Computed values

Compound  Space group  Functional  Result
LaPt5Al2  #71  r²SCAN  NN Pt–Al separation 2.41 angstrom; NN La–Pt separation 3.26 angstrom
Y6Ge3AsS2  #12  r²SCAN  NN Y–S separation 2.85 angstrom; NN Y–Ge separation 2.87 angstrom; NN Y–As separation 2.88 angstrom
BiNiO3  #2  r²SCAN+U  NN Ni–O separation 2.02 angstrom; NN Bi–O separation 2.08 angstrom
Ca6Pd5Cu  #71  r²SCAN  NN Ca–Pd separation 3.02 angstrom; NN Ca–Cu separation 3.05 angstrom
TiFe22B6  Fm-3m  r²SCAN  NN Fe–B separation 2.13 angstrom; first-neighbor distance r(Fe–Fe) 2.31 angstrom; NN Ti–Fe separation 2.62 angstrom
Ti5Mn4Ir  #123  r²SCAN  NN Ti–Mn separation 2.56 angstrom; NN Ti–Ir separation 2.68 angstrom
Sr3GaRhO6  #167  r²SCAN  NN Rh–O separation 2.04 angstrom; NN Ga–O separation 2.07 angstrom; NN Sr–O separation 2.47 angstrom
TiTaMo6  #38  r²SCAN  first-neighbor distance r(Mo–Mo) 2.73 angstrom; NN Ta–Mo separation 2.73 angstrom; NN Ti–Mo separation 2.74 angstrom
CaMg12  #139  r²SCAN  first-neighbor distance r(Mg–Mg) 2.95 angstrom; NN Ca–Mg separation 3.66 angstrom
Yb5Pt3  P63/mcm  r²SCAN  NN Yb–Pt separation 2.86 angstrom
Ba2MgUSe5  #36  r²SCAN+rVV10  NN Mg–Se separation 2.49 angstrom; NN U–Se separation 2.76 angstrom; NN Ba–Se separation 3.19 angstrom
ScTiGe4  Amm2  r²SCAN  first-neighbor distance r(Ge–Ge) 2.53 angstrom; NN Ti–Ge separation 2.71 angstrom; NN Sc–Ge separation 2.75 angstrom
Mg2Pd8Sb  #71  r²SCAN  NN Pd–Sb separation 2.55 angstrom; NN Mg–Pd separation 2.68 angstrom; first-neighbor distance r(Pd–Pd) 2.73 angstrom
NaCu2RuCl8  P-1  r²SCAN+U+rVV10  NN Cu–Cl separation 2.24 angstrom; NN Ru–Cl separation 2.29 angstrom; NN Na–Cl separation 2.74 angstrom
InTa3O9  #62  r²SCAN  NN Ta–O separation 1.90 angstrom; NN In–O separation 2.23 angstrom
ordered Hf0.125Zr0.875  #71  r²SCAN  first-neighbor distance r(Zr–Zr) 2.91 angstrom; first-neighbor distance r(Hf–Hf) 3.14 angstrom